tetragonal GeO2(100) with a tetragonal BaTiO3(100) overlayer by r²SCAN+rVV10 with HSE06 band edges -> valence band offset (BaTiO3 relative to GeO2) 0.84 eV, conduction band offset (BaTiO3 relative to GeO2) 0.38 eV
TiO2(110) [P42/mnm] with a hexagonal Si3N4(11-20) overlayer by r²SCAN+rVV10 with HSE06 band edges -> valence band offset (Si3N4 relative to TiO2) -0.36 eV, conduction band offset (Si3N4 relative to TiO2) 2.05 eV
CuGaTe2(110) with a CuInSe2(110) overlayer by r²SCAN+rVV10 with dielectric-dependent hybrid r²SCAN band edges -> valence band offset (CuInSe2 relative to CuGaTe2) -0.49 eV
AlInP2(112) [zincblende (110)] with a BiFeO3(11-20) overlayer by r²SCAN+rVV10 with HSE06 band edges -> valence band offset (BiFeO3 relative to AlInP2) -1.44 eV, conduction band offset (BiFeO3 relative to AlInP2) -0.24 eV